First-principles data

[DFT-r2SCAN] GaMn2TiC2 (P63/mmc): E_f = -0.44 eV/atom